Calculated properties

| Compound | System | Functional | Remark | C_Q(¹⁷O) [MHz] | EFG tensor asymmetry |
|---|---|---|---|---|---|
| amorphous InGaZnO4 generated with a cooling rate of 270 K/ps | O atom (bonded to 2 In, 1 Ga and 1 Zn at 1.87 to 2.32 Å), melt-quench model no. 2, without defects | r2SCAN meta-GGA | such values missed their lab check; a learned potential made the glass | 2.57 | 0.83 |